Calculated properties

Formula & Symmetry & Case & Theory & Remark & Formation energy per atom [eV per atom] \\
\hline
Hf3WSi2C6 & P3m1 & - & r²SCAN+rVV10 & doubtful: it includes the strain energy of another functional's geometry & -0.1 \\
monoclinic In$_{4}$Bi & C2/m, #12 & - & TM & doubtful: it includes the strain energy of another functional's geometry & 0.0 \\
orthorhombic BaCaZnBi$_{2}$ & Cmc2$_{1}$, #36 & - & r²SCAN & - & -0.9 \\
orthorhombic PbSiCSn & Pmm2, #25 & - & TPSS & doubtful: it includes the strain energy of another functional's geometry & 0.6 \\
Cl8KPb2Rb2 & P-1, no. 2 & - & r²SCAN & - & -1.6 \\
monoclinic Sn$_{2}$SbTeSe$_{3}$ & C2, #5 & - & HSE06 & doubtful: it includes the strain energy of another functional's geometry & -0.2 \\
trigonal TaMoW$_{2}$Co$_{8}$ & P3m1, #156 & - & WC & doubtful: it includes the strain energy of another functional's geometry & -0.1 \\
tetragonal MgPbMo$_{2}$O$_{8}$ & I-4, #82 & - & revTPSS & doubtful: it includes the strain energy of another functional's geometry & -1.9 \\
tetragonal LuMgSn$_{2}$ & P4/nmm, #129 & - & r²SCAN & - & -0.4 \\
cubic CaCu$_{3}$O$_{4}$ & Pm-3n, #223 & - & SevenNet-l3i5 (machine-learned potential) & - & -1.2 \\
PbHfS3 & R-3 & - & MACE-MPA-0 (machine-learned potential) & - & -1.1 \\
ZrV2Se4Te2 & P3m1 & spins ferromagnetic & mBEEF & doubtful: it includes the strain energy of another functional's geometry & -0.8 \\
orthorhombic Y$_{2}$Ni$_{3}$RhB$_{4}$C$_{2}$ & C222, #21 & - & PBEsol & - & -0.6 \\
tetragonal MoNi$_{2}$Zn & P4/mmm, #123 & - & WC & doubtful: it includes the strain energy of another functional's geometry & -0.2 \\
orthorhombic Hf$_{2}$FeSi & Pmmn, #59 & - & PBEsol & - & -0.6 \\
Ba4BiTe2Br & I4/mmm & - & r²SCAN+D3(BJ) & doubtful: it includes the strain energy of another functional's geometry & -2.0 \\